DFT results

With r2SCAN, we obtain for an O atom (bonded to 1 In, 1 Ga and 1 Zn; 2.78 Å from the defect) at an O vacancy (charge 0; the missing O was bonded to 1 In, 2 Ga and 1 Zn; nearest metals Ga at 1.7 Å, Zn at 1.8 Å, In at 2.4 Å, Ga at 2.5 Å and Ga at 3.4 Å) in low-density a-InGaZnO$_4$ model with ρ = 5.53 g·cm⁻³ (remark: not checked against measurements; a learned potential made the glass; with the core hole its sign may differ) an initial-state O 1s core-level shift (CLS) from the mean O binding energy in the defect-free film of -0.09 eV and a defect-induced initial-state shift in the O 1s binding energy of the same atom of 0.19 eV.
Calculations on SiGe (F-43m) with Sb on 0.926% of the Si sites (2.2×10²⁰ cm⁻³) (ordered alloy, periodic array of neutral dopants, at the undoped r2SCAN lattice, no spin-orbit coupling) with LAK on r2SCAN geometries (remark: the same calculation in HSE06 missed its lab check) yield a computed Δ(E$_C$ − E$_V$) on doping for the host-like band edges of -0.011 eV.
Calculations on the first Si-N hydrolysis transition state (SiCN cluster model Si(NH$_2$)$_3$-N(CH$_3$)$_2$, aqueous) (3 further explicit waters, in pure water, associative path; at this point: Si-O forms) with ωB97M-V/SMD//B3LYP-D4 yield a Si–N(leaving group) Wiberg bond index of 0.47, an IAO charge on the central Si atom of 1.72 e, an IAO charge q(N) of the leaving atom of -0.48 e and a bond order (Wiberg) of the nascent Si–O bond of 0.14.
Calculations on a free-standing (10-10) film of 6 cation layers cut from wurtzite (P63mc) GaN (bare) with one-shot HSE06 on r2SCAN+rVV10 orbitals and geometries (remark: not checked against measurements) yield a γ$_{surf}$ (mean of both faces) of 1.79 J m⁻² and an excess energy over wurtzite bulk (P63mc) of 307.9 meV per cation.
Calculations on N vacancy close to the Al$_{0.25}$Ga$_{0.75}$N(0001)/Al$_2$O$_3$ interface (4.0 Å into Al$_{0.25}$Ga$_{0.75}$N from interface 1, Ga face (0001) of Al$_{0.25}$Ga$_{0.75}$N against Al$_2$O$_3$, site bonded to 2 Al + 2 Ga) with HSE06 (remark: one site in one model; this method missed its lab check) yield an optical (vertical) defect level for charge +1 → 0, referenced to the valence band edge of Al$_{0.25}$Ga$_{0.75}$N of 4.03 eV, a Franck-Condon shift in the final state of the +1 → 0 charge transition of 0.71 eV, an optical (vertical) defect level for charge 0 → +1, referenced to the valence band edge of Al$_{0.25}$Ga$_{0.75}$N of 2.47 eV, a Franck-Condon shift in the final state of the 0 → +1 charge transition of 0.84 eV and a mass-weighted atomic displacement on charge capture or emission, ΔQ (+1/0) of 2.7 amu^½ Å.
Calculations on substitutional platinum on the magnesium site (PtMg) in rocksalt MgO (charge state +2, free-carrier scattering neglected) with HSE06 (partly with r2SCAN force constants) + T-matrix and Boltzmann transport (remark: the same calculation in r2SCAN missed its lab check on dopants that give free carriers; the defect's scattering is probably a little low) yield a defect density required to reduce the lattice thermal conductivity by 10% at 300 K of 1.6e+19 cm⁻³ and a defect density required to reduce the lattice thermal conductivity by 50% at 300 K of 2.2e+20 cm⁻³.
With B2GP-PLYP-D3(BJ)//ωB97X-D3(BJ), we obtain for the Br⁻ + YO⁺ ion-pair channel of gas-phase YOBr under electron impact (remark: not checked against measurements) a thermochemical threshold E$_{th}$(0 K) of 7.01 eV.
With ωB97M-V/SMD//B3LYP-D4, we obtain for the second transition state in the aqueous cleavage of the Si-Si bond of SiH(SiH3)2-SiH3 (a cluster model of silicon) by H2F3⁻ (3 further explicit waters, etchant at 1 mol/L, associative path; at this point: Si-Si breaks and 2 H transfers) a Wiberg bond index (WBI) for the Si-Si bond to the departing group of 0.07, an IAO charge on the central Si atom of 0.68 e and an IAO charge q(Si) of the leaving atom of -0.12 e.
With ωB97X-D3(BJ), we obtain for gaseous LuI (name: lutetium monoiodide) a Hirshfeld charge on Lu of 0.26 e and a Hirshfeld charge on I of -0.26 e.
With rev-vdW-DF2, we obtain for an adlayer of NH on Pt(111) (1.29 nm² cell) (remark: the surface itself rearranges) a work function at an adsorbate density of 9.3 nm⁻² of 3.17 eV, a Bader net charge per adsorbed species (mean) at 9.3/nm² of -0.48 e, a work function at an adsorbate density of 11.7 nm⁻² of 3.14 eV and a Bader net charge per adsorbed species (mean) at 11.7/nm² of -0.49 e.
Calculations on the reaction MoO2(CH3)Br* → MoO2Br* + CH3* on Mo(111) with RPBE//rev-vdW-DF2 yield an E$_a$ from the adsorbed reactant of 0.02 eV.
Calculations on the gas-phase reaction Sc(N(CH3)2)3 → ScH(N(CH3)2)2 + CH3NCH2 with CCSD(T)//PBE0-D3(BJ) (remark: not checked against measurements) yield a heat of reaction, ΔH, at 298 K of 197.1 kJ mol⁻¹.
With r2SCAN+rVV10, we obtain for the reaction O-H* + SiMe2(NMe2)2 → O-SiMe2(NMe2)* + HNMe2 (with further changes of bonds; SiMe2(NMe2)2 = bis(dimethylamino)dimethylsilane) on amorphous WO$_3$ with an OH density of 4.1 nm⁻², as a model of native W oxide (1.46 nm² periodic slab model) (remark: not checked against measurements; one patch of a glass that a learned potential made; other bonds change too) a ΔE$_r$ for forming the adsorbed products from the non-interacting reactants of -2.17 eV, a net reaction energy with reactants and products at infinite separation of -1.66 eV and a gaseous product desorption energy of 0.50 eV.
Calculations on (cyclopentadienyl)tris(dimethylamido)hafnium adsorbed on a full inhibitor layer of 1-hexyne (bound by BuCCH → C6H9* + ½ H2; 6.3 per nm²) on Ru(0001) (clean surface) (1.57 nm² periodic slab model) with transition-state theory on optB88-vdW//r2SCAN+rVV10 (remark: not checked against measurements; with estimated vibrations) yield a log10 k$_{des}$ (k$_{des}$ in s⁻¹) for desorption of the intact molecule at 150 °C of 10.8 and a log10 k$_{des}$ (k$_{des}$ in s⁻¹) for desorption of the intact molecule at 250 °C of 12.4.
Calculations on Sb on Mo's site in free-standing monolayer 2H-MoSe2 with HSE06 (remark: such sites, shapes and spins missed their lab check) yield a minimum Sb–Se distance for defect charge +1 of 2.64 Å, a Q$_B$(Sb) at q = +1 of 1.23 e, a total spin moment, charge state 0 of 1 Bohr magnetons, a minimum Sb–Se distance for defect charge 0 of 2.62 Å, a Q$_B$(Sb) at q = 0 of 1.25 e and a total spin moment, charge state -1 of 0.0 Bohr magnetons.
Calculations on the HCHO(a) → CH$_2$(a) + O(a) step on the C49-TiSi$_2$(021) slab terminated by Si (bulk cell with a < c < b) with harmonic transition-state theory on r2SCAN+rVV10//rev-vdW-DF2 (remark: the same calculation in rev-vdW-DF2 missed its lab check on barriers) yield a log10 of the backward rate constant in site⁻¹ s⁻¹ at 300 °C and unit coverages of -3.4 and a log10 γ at 300 °C, γ = reaction probability per gas-surface collision of 0.0.
Calculations on the reaction [C4H10O3P]* + Mo(cht)(CO)3 → [C4H10O3P]Mo(cht)(CO)2* + CO (Mo(cht)(CO)3 = tricarbonyl(cycloheptatriene)molybdenum) at a full inhibitor layer of butylphosphonic acid (bound by BuPO3H2 + OH* → PC4H10O3* + H2O; 5.4 per nm²), less one molecule per cell, on amorphous Al$_2$O$_3$ with 7.2 OH/nm² (1.11 nm² periodic slab model) with ωB97M-V//r2SCAN+rVV10 (remark: not checked against measurements; an unconfirmed saddle; one patch of a glass that a learned potential made; the reference layer relaxed to a lower form; the slab has a lower form) yield a saddle-point energy relative to the isolated reactants of 1.24 eV and an activation barrier from the adsorbed state of 2.11 eV.
Calculations on Co-site Ta at an ⟨a⟩ edge dislocation of the prismatic slip system in Co (#194) (slip vector 1/3⟨11-20⟩, slip plane (1$\bar{1}$00), dislocation line parallel to [0001], linear defect density 1 per 8.2 Å) with RPBE yield a Ta nearest-neighbour distance at the dislocation core of 2.52 Å, a Loewdin partial charge of the tantalum atom at the dislocation core of -0.10 e, a Hirshfeld magnetic moment of Ta at the dislocation core of 0.58 Bohr magnetons, a distance r from the core center, most stable site of 1.4 Å and an excess Voronoi volume of its most stable site in the clean dislocation core of 18.3 %.
With LC-ωPBE-D3(BJ)/SMD//B3LYP-D4, we obtain for the aqueous-phase reaction of HF with Si(SiH$_3$)$_2$(OH)-SiH$_3$ (Si cluster model) that breaks the Si-Si bond (4 extra explicit H2O, [etchant] = 1 M, associative pathway) (remark: this method missed its lab check; the change with temperature is unreliable) a log10 of the Eyring rate constant per bond (s⁻¹) at 80 °C and 1 M etchant of -5.0.
Calculations on a free-standing (100) slab of monoclinic (P21/c) Hf$_{0.5}$Zr$_{0.5}$O$_2$ with 6 cation layers (27 Å² in-plane cell with alternate Hf and Zr layers, 1 O removed and 1 NH substituted at each of the two surfaces) with r2SCAN+rVV10 (remark: the same calculation in HSE06 missed its lab check; sensitive to the arrangement of H; the k-mesh can miss a band edge) yield a bulk-referenced ionization potential (average of the two surfaces) of 6.34 eV.
With r2SCAN+rVV10 on rescaled rev-vdW-DF2 geometries, we obtain for the Mo_Ni substitutional defect 3.8 Å beneath the Ni-terminated (100) surface of δ-Ni$_2$Si (axis convention b < a < c) (remark: the same calculation in rev-vdW-DF2 missed its lab check on pure metals; the clean slab may be magnetic) a substitution energy of Mo for Ni relative to solid Mo and ferromagnetic bulk Ni of 1.48 eV.
With B3LYP-D4/C-PCM, we obtain for the intermediate in the aqueous cleavage of the Ge-Ge bond of GeH2(GeH3)-GeH3 (a cluster model of germanium) by OH⁻ (3 further explicit waters, etchant at 1 mol/L, direct path with no adduct; at this point: with the bond broken and a new group on the center) a Ge–Ge distance to the leaving group of 4.363 Å, a new Ge–O bond length of 1.837 Å and an angle θ between the newly formed bond and the bond to the leaving group (LG) of 93 deg.
With DD-RSH-CAM, we obtain for a tungsten interstitial (W$_{i}$) in 2H-MoS$_2$ (remark: a lower state may be missing; a charge may not be stable; this method missed its lab check) a lowest stable charge state of -2 e.
Calculations on HfO$_2$ with tantalum on 12.5% of its cation sites and charge-compensating vacancies on 3.12% of its cation sites, in the polar orthorhombic Pca2_1 phase (fully relaxed, one Hf$_{27}$Ta$_4$O$_{64}$ SQS, uniform shift-across (SA) switching path through Pbcm, O passing through the cation planes) with HSE06 on r2SCAN+rVV10 geometries yield a computed energy band gap (at the transition state) of 5.31 eV.